DFT results

Q: What does LDA give for Mg5AlIn (space group C2/m, no. 12) (remark: doubtful: it includes the strain energy of another functional's geometry)?
A: The energy of mixing from Mg5In2 and Mg5Al2 in the C2/m structure is -0.910 meV/atom.